| Formula | Case | Functional | Remark | avg. bond length (stretching bonds) [Å] | Cartesian spring constant between the bonded atoms along the internuclear axis [eV/Å²] | Band composition (share of the assigned motion) [%] |
|---|---|---|---|---|---|---|
| SiO2(101) (α-cristobalite, 4.9 single silanols/nm²) | band of the antisymmetric Si-O stretch of O bonded to Mg and two Si (mixed with the bend of OH bonded to Si; 2 modes per cell) at the reacting site before the step Mg-O-H* + HfCl4 → Mg-O-HfCl3* + HCl (earlier: MgCp2 binds at O-H and loses Cp as CpH, then H2O replaces the grafted group's Cp with OH, releasing CpH), cell area 1.6 nm² | r2SCAN+rVV10 | other bonds also changed, which the equation doesn't show | 1.658 | 19.6 | 36 |